1. Ge₆Ni₄Y₁₁ [C2/m]: DFT (r2SCAN) enthalpy of formation -0.81 eV per atom
2. ZrIrSn [P-62m]: DFT (r2SCAN) enthalpy of formation -0.81 eV per atom
3. Cl₆FeSrTl₂ [P2₁/c]: r2SCAN+U+rVV10 enthalpy of formation -1.66 eV per atom
4. Br₆Ge₂Zn [C2/c]: r2SCAN+rVV10 enthalpy of formation -0.69 eV per atom
5. Cl₇K₃V₂ [I4/mmm]: r2SCAN+U+rVV10 enthalpy of formation -1.93 eV per atom
6. MnNpO₆Rb [P312]: r2SCAN+U enthalpy of formation -2.20 eV per atom
7. BrCs₄IO [P2₁/m]: r2SCAN+rVV10 enthalpy of formation -1.58 eV per atom
8. Au₅Mn [P4/mmm]: DFT (r2SCAN) enthalpy of formation -0.12 eV per atom
9. SrMg2Ga4 [Immm]: DFT (r2SCAN) enthalpy of formation -0.33 eV per atom
10. FePt₄ [R-3m]: DFT (r2SCAN) enthalpy of formation -0.14 eV per atom
11. C₂CoLa [P4₁]: DFT (r2SCAN) enthalpy of formation -0.31 eV per atom
12. K3Bi2MnSe6 [C2/m]: r2SCAN+rVV10 enthalpy of formation -0.93 eV per atom
13. F₈MnPd₂ [C2/c]: r2SCAN+U enthalpy of formation -1.83 eV per atom
14. S₃Sc₂Zr [P6₃/mmc]: DFT (r2SCAN) enthalpy of formation -1.95 eV per atom
15. Fr2HfSe3 [Cmcm]: r2SCAN+rVV10 enthalpy of formation -1.58 eV per atom
16. Ca₂GaMg₃ [Cm]: DFT (r2SCAN) enthalpy of formation -0.19 eV per atom
17. LiCeSb2 [P4/nmm]: r2SCAN+rVV10 enthalpy of formation -0.95 eV per atom
18. Na₅Te₅U [C2/m]: r2SCAN+rVV10 enthalpy of formation -1.00 eV per atom
19. Al₂Cu₅Mg [P4/mmm]: DFT (r2SCAN) enthalpy of formation -0.17 eV per atom
20. CuGaZn₂ [P4/mmm]: DFT (r2SCAN) enthalpy of formation 0.01 eV per atom
21. CoO₈RbS₂ [P-1]: r2SCAN+U enthalpy of formation -1.64 eV per atom
22. α-Co₂O₇P₂: r2SCAN+U enthalpy of formation -2.13 eV per atom
23. CaW3O9 [P21/m]: r2SCAN+U enthalpy of formation -2.42 eV per atom
24. CaN₂ [C2/c]: DFT (r2SCAN) enthalpy of formation -0.65 eV per atom
25. AcIrOSb [P4/nmm]: DFT (r2SCAN) enthalpy of formation -1.90 eV per atom
26. C₆H₈O₄ [P1]: r2SCAN+rVV10 enthalpy of formation -0.47 eV per atom
27. KLuGeSe3 [P21/m]: r2SCAN+rVV10 enthalpy of formation -1.39 eV per atom
28. Ba₃Pt₂ [P-3m1]: DFT (r2SCAN) enthalpy of formation -0.75 eV per atom
29. CdCl₅CsK₂ [Immm]: r2SCAN+rVV10 enthalpy of formation -2.04 eV per atom
30. FePd2Cu [I4/mmm]: DFT (r2SCAN) enthalpy of formation -0.17 eV per atom
31. Ba₂GaPd₂ [C2/c]: DFT (r2SCAN) enthalpy of formation -0.64 eV per atom
32. Bi₃I₄LaO₄ [Amm2]: r2SCAN+rVV10 enthalpy of formation -1.59 eV per atom